DFT results

Formula; Space group; System; Functional; Remark; Result
hafnon (HfSiO4); -; P substituting for Si complexed with P substituting for Si, charge -1, spin 1/2, about C1 symmetry, nucleus: P with 4 O at 1.68 to 1.74 Å and 1 P at 2.23 Å, part of the defect and with the most spin; HSE06; this charge is never the stable one; "net spin on the atom (in its Voronoi cell) 0.453 electrons; net s spin on the atom (in its PAW sphere) 0.125 electrons; net p spin on the atom (in its PAW sphere) 0.152 electrons; net d spin on the atom (in its PAW sphere) 0.045 electrons"
O vacancy with added 2 F near the interface of SiO2 on Si0.75Ge0.25(001) strained to Si; -; distance from interface 1 into the Si0.75Ge0.25: 0.3 Å; HSE06; one site in one model; net spin moment (charge state 0) 0.00 μB
MgO; Fm-3m; Na substituting for Mg complexed with Li substituting for Mg, most stable geometry for each charge state; HSE06; "the pair may not be bound; not checked against measurements"; "lowest principal value of the elastic dipole (positive if it expands the crystal) (charge -2, Fermi level at the valence band top) 7.6 eV; middle principal value of the elastic dipole (positive if it expands the crystal) (charge -2, Fermi level at the valence band top) 7.7 eV; highest principal value of the elastic dipole (positive if it expands the crystal) (charge -2, Fermi level at the valence band top) 8.5 eV"
m-HfO2; -; Cu interstitial defect complexed with Mg substituting for Hf, charge 0, spin 1/2, about C1 symmetry, nucleus: O with 1 Cu at 1.90 Å, 2 Hf at 2.08 to 2.16 Å and 1 Mg at 2.27 Å, 1.9 Å from the atom with the most spin; DD-PBE0 on HSE06 geometries; -; "isotropic ¹⁷O hyperfine coupling a -34.2 MHz; axial ¹⁷O hyperfine coupling b (A∥ = a + 2b) -16.6 MHz; quadrupole coupling eQVzz/h of ¹⁷O -3.49 MHz; net spin on the atom (in its Voronoi cell) 0.093 electrons"
SnSSe-on-ZrS2 heterobilayer at a fractional upper-layer shift of 7/12 of the long unit-cell diagonal from the AbC CaB registry, SnSSe ordered S-Sn-Se bottom to top; -; stacking written bottom to top (capitals = anions), both layers on one strained lattice, AbC AbC at 1/3; r2SCAN+rVV10; not checked against measurements; "energy relative to AbC AbC stacking 19.65 meV per unit cell; interlayer spacing between the facing atomic planes 3.144 Å; electrostatic potential step (vacuum above minus below) 278.1 mV"
amorphous oxide of In and Zn in the atomic ratio 1:1; -; metal atom (of those within 4 Å) whose 1s level changes most at interstitial H (charge +1); LAK on r2SCAN geometries; "such values missed their lab check; a learned potential made the glass; some sites aren't minima in HSE06; some sites include a lasting rearrangement of the glass"; "size of the quadrupole coupling C_Q of ⁶⁷Zn (mean over 14 sites where that is Zn) 28.2 MHz; size of the quadrupole coupling C_Q of ⁶⁷Zn (lowest of 14 sites where that is Zn) 10.7 MHz; size of the quadrupole coupling C_Q of ⁶⁷Zn (highest of 14 sites where that is Zn) 54.8 MHz; scatter (1σ) of the size of the quadrupole coupling C_Q of ⁶⁷Zn (over 14 sites where that is Zn) 12.9 MHz"
nitrogen on the oxygen site with added hydrogen near the interface of a-Al2O3 on a-In3GaZn2O8; -; 0.1 angstroms inside the In3GaZn2O8 (amorphous) from interface 1; HSE06; "one site in one model; includes a wider rearrangement of the stack; its depth differs with its charge; the passivant doesn't stay bonded at the defect; not checked against measurements"; "binding energy (positive if bound) relative to a free H atom (charge +5 before and after) 3.64 eV; binding energy (positive if bound) relative to a free H atom (Fermi level at mid-gap of amorphous In3GaZn2O8) 3.64 eV"
Al(CH3)2* → Al(CH3)* + CH3* on the Al/Cu-terminated θ-CuAl2(101) surface; -; -; r2SCAN+rVV10//rev-vdW-DF2; this method puts whole depositions too far uphill; reaction energy (each species adsorbed separately) -0.24 eV